[r2SCAN+rVV10 on rescaled rev-vdW-DF2 geometries] Cu in place of one Sc atom 4.8 Å below the Sc-terminated ScSi(010) surface, axes c < a < b, Cu relaxes off the site (remark: the same calculation in rev-vdW-DF2 missed its lab check on pure metals; run without spin, though it may be magnetic): E_f(Cu_Sc) with respect to solid Cu and Sc = 2.88 eV